Calculated properties

Within r2SCAN meta-GGA, the (V_N + Zn_Al) complex in AlN (charge 0) (remark: such values missed their lab check) is found to have a N 1s BE(defective) − BE(pristine), initial state only, 2-atom mean for the lower-valued of 2 kinds of site at 2.5 Å from the defect centre of -0.32 eV, an initial-state N 1s core-level binding energy shift relative to the pristine crystal for an atom 2.5 Å from the defect center (higher value of 2 inequivalent site types at that distance) of -0.27 eV, an initial-state shift in N 1s core-electron binding energy (ΔCEBE) from its perfect-crystal value, for a single atom 2.9 Å from the defect center of 0.14 eV, an initial-state N 1s BE shift vs. the perfect crystal (avg. of 2 atoms, 3.2 Å from defect center) of 0.19 eV, an initial-state N 1s BE shift vs. the perfect crystal (avg. of 2 atoms, 3.6 Å from defect center) of 0.29 eV and an initial-state shift in N 1s core-electron binding energy (ΔCEBE) from its perfect-crystal value, for a single atom 3.9 Å from the defect center of 0.22 eV.

The (V_N + C_N) complex in β-Si3N4 (charge 0, on the N site with 3 Si at 1.73 Å and the N site with 3 Si at 1.73 to 1.74 Å) was studied in r2SCAN meta-GGA (remark: such values missed their lab check), where its N 1s BE(defective) − BE(pristine), initial state only, 2-atom mean for the lower-valued of 2 kinds of site at 2.6 Å from the defect centre equals 0.03 eV, its N 1s BE(defective) − BE(pristine), initial state only, 2-atom mean for the higher-valued of 2 kinds of site at 2.6 Å from the defect centre equals 0.33 eV, its initial-state N 1s BE shift vs. the perfect crystal (avg. of 2 atoms, 3.2 Å from defect center) equals 0.20 eV, its N 1s BE(defective) − BE(pristine), initial state only, 2-atom mean for the lower-valued of 2 kinds of site at 3.6 Å from the defect centre equals -0.18 eV, its initial-state N 1s core-level binding energy shift relative to the pristine crystal for an atom 3.6 Å from the defect center (higher value of 2 inequivalent site types at that distance) equals 0.27 eV and its initial-state shift in N 1s core-electron binding energy (ΔCEBE) from its perfect-crystal value, for a single atom 3.7 Å from the defect center equals -0.05 eV.

The point defect Sn_Si in sinoite (Si2N2O) (charge 0) was studied in r2SCAN meta-GGA (remark: such values missed their lab check), where its initial-state shift in N 1s core-electron binding energy (ΔCEBE) from its perfect-crystal value, for a single atom 5.0 Å from the defect center equals 0.11 eV.

Within r2SCAN meta-GGA, the (F_i + P_N) complex in GaN (charge +3) (remark: such values missed their lab check) is found to have an initial-state shift in N 1s core-electron binding energy (ΔCEBE) from its perfect-crystal value, for a single atom 2.2 Å from the defect center of 2.22 eV, an initial-state shift in N 1s core-electron binding energy (ΔCEBE) from its perfect-crystal value, for a single atom 2.9 Å from the defect center of 1.51 eV, an initial-state shift in N 1s core-electron binding energy (ΔCEBE) from its perfect-crystal value, for a single atom 3.0 Å from the defect center of 0.94 eV, an initial-state shift in N 1s core-electron binding energy (ΔCEBE) from its perfect-crystal value, for a single atom 3.3 Å from the defect center of 1.19 eV, an initial-state shift in N 1s core-electron binding energy (ΔCEBE) from its perfect-crystal value, for a single atom 3.4 Å from the defect center of 1.00 eV and an initial-state shift in N 1s core-electron binding energy (ΔCEBE) from its perfect-crystal value, for a single atom 3.6 Å from the defect center of 1.21 eV.

The point defect H_i in hexagonal BN (at the measured lattice, charge +1) was studied in r2SCAN meta-GGA (remark: such values missed their lab check), where its initial-state shift in N 1s core-electron binding energy (ΔCEBE) from its perfect-crystal value, for a single atom 1.0 Å from the defect center equals 3.23 eV, its initial-state N 1s BE shift vs. the perfect crystal (avg. of 3 atoms, 2.5 Å from defect center) equals 0.86 eV and its initial-state N 1s BE shift vs. the perfect crystal (avg. of 6 atoms, 2.8 Å from defect center) equals 1.20 eV.